Calculated properties

Crystal & Case & Method & d_Cu–O (3 nearest O) [Å] & Radial force constant kr between Cu and each of its 3 nearest O neighbours [eV/Å²] & Cu–O distance (4th to 6th nearest O atoms) [Å] & Radial spring constant between copper and the 4th to 6th closest oxygen atoms [eV/Å²] & Distance between Cu and its nearest In neighbour [Å] & Spring constant for stretching between copper and the closest indium atom [eV/Å²] \\
\hline
bixbyite In2O3 & copper in an interstitial position, charge state +1 & HSE & 2.19 & 1.4 & 2.42 & -0.1 & 2.47 & 6.1 \\